According to r2SCAN, Ca5MgIn4 intermetallic [#123] has a density of states at the Fermi level of 0.48 per eV per atom.

According to r2SCAN, bismuth manganese platinum oxide (Bi2MnPtO8) [#65] has a density of states at the Fermi level of 0.22 per eV per atom.

At the r2SCAN level, CaTi4Ir5 [P4/mmm] shows a density of states at the Fermi level of 0.67 per eV per atom.

According to r2SCAN, TaV5Mo6 intermetallic [#71] has a density of states at the Fermi level of 0.64 per eV per atom.

At the r2SCAN level, Y3Mn2Ga9 intermetallic [#71] shows a density of states at the Fermi level of 0.29 per eV per atom.

At the r2SCAN level, Hf3NiRu2GaAl2 [#38] shows a density of states at the Fermi level of 0.54 per eV per atom.

According to r2SCAN, La3HfN4 [Pmn21] has a density of states at the Fermi level of 0.20 per eV per atom.

At the r2SCAN level, Ni2CuAl3 intermetallic [#123] shows a density of states at the Fermi level of 0.30 per eV per atom.

At the r2SCAN level, calcium gold antimonide (CaAu3Sb) [#14] shows a density of states at the Fermi level of 0.33 per eV per atom.

At the r2SCAN level, ScMoMn4 [F-43m] shows a density of states at the Fermi level of 0.95 per eV per atom.

According to r2SCAN, calcium cobalt copper germanide (Ca2CoCu3Ge4) [#115] has a density of states at the Fermi level of 0.37 per eV per atom.

At the r2SCAN level, titanium aluminum nitride (Ti4AlN2) [#63] shows a density of states at the Fermi level of 0.46 per eV per atom.

At the r2SCAN level, Ni4Pt5 [I4/mmm] shows a density of states at the Fermi level of 0.67 per eV per atom.

At the r2SCAN level, Ti4ZnGeN2 [#187] shows a density of states at the Fermi level of 0.50 per eV per atom.

At the r2SCAN level, HfCu2Zn3 intermetallic [#194] shows a density of states at the Fermi level of 0.36 per eV per atom.

At the r2SCAN level, SrCa3Co intermetallic [#11] shows a density of states at the Fermi level of 0.71 per eV per atom.

According to r2SCAN, Y3Pt4Ga2 intermetallic [#12] has a density of states at the Fermi level of 0.49 per eV per atom.

According to r2SCAN, Mg2Rh3In3 intermetallic [#71] has a density of states at the Fermi level of 0.32 per eV per atom.

At the r2SCAN level, NbVMo2 intermetallic [#225] shows a density of states at the Fermi level of 0.60 per eV per atom.

According to r²SCAN+rVV10, Ba3Au2Bi4 [C2/m] has a density of states at the Fermi level of 0.35 per eV per atom.

According to r2SCAN, Hf4CoP [P4/mcc] has a density of states at the Fermi level of 0.86 per eV per atom.

At the r2SCAN level, scandium tin antimonide (Sc5Sn2Sb2) [#64] shows a density of states at the Fermi level of 0.57 per eV per atom.

At the r2SCAN level, strontium platinum ruthenium oxide (Sr2PtRuO6) [#12] shows a density of states at the Fermi level of 0.083 per eV per atom.

According to r2SCAN, Cr3RuRh2 intermetallic [#123] has a density of states at the Fermi level of 1.08 per eV per atom.